DFT results

K3AgCl4 (Cmmm), on the lattice of K3NaCl4 | PBEsol (remark: without LO-TO splitting) | highest zone-center phonon frequency 176 cm⁻¹
Ca2Ag3La (P4/mmm), on the lattice of Ca2Mg3La | r2SCAN+rVV10 | density of states within about 0.2 eV of the Fermi level 0.741 states/eV per atom
Lu₃CuO₆ (P1̄), +3% uniaxial strain parallel to [100] | vdW-DF-C09 | calculated smallest direct gap 0.887 eV
Pd₂B (C2/m), keeping the Ni₂B lattice | r2SCAN | density of states within about 0.2 eV of the Fermi level 0.216 states/eV per atom
ZnTlAs₃O₆ (R3) | PBEsol | formation energy -1.14 eV per atom
GaBP₂ (P4̄m2), +0.5% uniaxial strain parallel to [001] | r2SCAN | lowest optical phonon at the zone centre (negative if imaginary) 182.6 cm⁻¹ | mean lattice thermal conductivity at 300 K 80.11 W/(m K) | lattice thermal conductivity across the c axis at 300 K 87.71 W/(m K) | lattice thermal conductivity along the c axis at 300 K 64.90 W/(m K) | mean lattice thermal conductivity at 300 K with a single isotope of each element 87.13 W/(m K)
ordered Ga₀.₄Al₀.₆Sb (C2) | r2SCAN (remark: without LO-TO splitting) | highest zone-center phonon frequency 315 cm⁻¹
La₆As₂PSb₃ (C2/m) | HSE12 | volume 31.8 Å³ per atom